Computed values

r2SCAN+rVV10 run on C10H12CoNO7P (P-1) finished: V/N = 9 Å³ per atom
r2SCAN run on V4FeGe3 (I4/mcm) finished: density of states at the Fermi level = 0.38 per eV per atom
r2SCAN run on yttrium oxytungstate (P4_2/mnm) finished: elastic tensor component C11 = 219 GPa, elastic tensor component C12 = 157 GPa, elastic tensor component C13 = 119 GPa, elastic tensor component C33 = 377 GPa, elastic tensor component C44 = 60.5 GPa, elastic tensor component C66 = 156 GPa
r2SCAN run on BaGa2O4 (C2) finished: elastic tensor component C46 = -4.8 GPa
r2SCAN+U run on ZrVO4 (P2/c) finished: mean Bader charge on zirconium atoms = 2.71 e, mean Bader charge on vanadium atoms = 2.21 e, mean Bader charge on oxygen atoms = -1.23 e
r2SCAN+rVV10 run on RbSmTe2 (R-3m) finished: V_zz at the Rb nucleus = -3.11 ×10²¹ V/m², quadrupole asymmetry parameter for rubidium = 0.00, Rb quadrupolar coupling constant C_Q (absolute value) = 10.0 MHz, highest ν_NQR(Rb) = 5.01 MHz, V_zz at the Te nucleus = -0.20 ×10²¹ V/m², quadrupole asymmetry parameter for tellurium = 0.00
r2SCAN+rVV10 run on B2 barium sulfide finished: B_0 = 52 GPa [measured: bulk modulus 21.4 GPa (8-coordinate, high-pressure phase)]
r2SCAN run on SrGa3(BO3)4 (R32) finished: total magnetic moment per atom = 0.1 μB per atom
r2SCAN run on Hf2ON2 (P1) finished: DOS effective mass m_d* of the conduction band = 0.66 m_e, N_c at 300 K = 1.3e+19 cm⁻³, energy of the next conduction band above the lowest one = 0.67 eV, hole effective mass = 2.8 m_e, valence-band density-of-states effective mass = 5.3 m_e, hole effective density of states (Nv) at 300 K = 3.1e+20 cm⁻³
r2SCAN+rVV10 run on CsHBrF (Pm) finished: H quadrupolar coupling constant C_Q (absolute value) = 0.181 MHz, highest ν_NQR(H) = 0.136 MHz, V_zz at the Br nucleus = 11.3 ×10²¹ V/m², quadrupole asymmetry parameter for bromine = 0.00, Br quadrupolar coupling constant C_Q (absolute value) = 84.3 MHz, highest ν_NQR(Br) = 42.1 MHz
r2SCAN run on Y2Rh3IrGe4 (P-4m2) finished: interband ε_2 at 3 eV = 10, interband ε_2 at 5 eV = 8.7
HSE06 run on KZrVF7 (Pnna) finished: highest V on-site moment magnitude within atom-centered spheres = 2.29 Bohr magnetons